Simulation summary

At the DFT (PBEsol) level, AlB2-type VB2 shows a density of electronic states g(E) within roughly 0.2 eV on either side of the Fermi level of 0.391 states/eV per atom, a mean Fermi velocity ⟨vF⟩ of 5.034 10⁵ m/s, a Drude plasma energy ħω_p averaged over directions of 6.206 eV, an in-plane Drude plasma frequency of 5.913 eV, an unscreened plasma frequency along c of 6.753 eV and an orientation-averaged ρλ product of 7.029 10⁻¹⁶ Ω m².
According to r2SCAN meta-GGA, Cu [Fm-3m] has a density of electronic states g(E) within roughly 0.2 eV on either side of the Fermi level of 0.286 states/eV per atom, a mean Fermi velocity ⟨vF⟩ of 11.41 10⁵ m/s, a modulus of rigidity (Hill average) of 57.55 GPa, an E_VRH of 154.4 GPa, a second-order elastic constant C11 of 200.9 GPa and a second-order elastic constant C12 of 143.6 GPa. Experiment gives it a shear modulus of 48.3 GPa (fcc), a Young's modulus of 120 GPa (fcc), a C11 of 169 GPa (cubic, single crystal, 298 K, adiabatic) and a C12 of 121 GPa (single crystal, 300 K).